Computed values

conversion of HF and SiH₂(OH)(SiH₂PH₂) to SiH₂F(OH) and SiH₃(PH₂) in an aqueous medium, undissociated molecules at 1 mol/L in pure water, no explicit solvent; ωB97M-V/C-PCM//B3LYP-D4 (remark: checked against only a few measurements); reaction free energy at 25 °C -152.2 kJ/mol
conversion of HCl and Si(OH)₃(NHSiH₃) to SiH₃(NH₂) and SiCl(OH)₃ in an aqueous medium, undissociated molecules at 1 mol/L in pure water, no explicit solvent; DLPNO-CCSD(T)/CBS//B3LYP-D4 plus ωB97M-V/SMD solvation (remark: checked against only a few measurements); reaction free energy at 25 °C -26.1 kJ/mol
conversion of CH₃C(O)OOH and GeHF₂(SiH₃) to CH₃COOH and GeHF₂(OSiH₃) in an aqueous medium, undissociated molecules at 1 mol/L in pure water, no explicit solvent; LC-ωPBE-D3(BJ)/SMD//B3LYP-D4 (remark: checked against only a few measurements); reaction free energy at 25 °C -441.3 kJ/mol
conversion of H₂O and Hf(OH)₃(NH₂) to NH₃ and Hf(OH)₄ in an aqueous medium, undissociated molecules at 1 mol/L in pure water, no explicit solvent; r2SCAN-D4/SMD//B3LYP-D4 (remark: checked against only a few measurements); reaction free energy at 25 °C -75.8 kJ/mol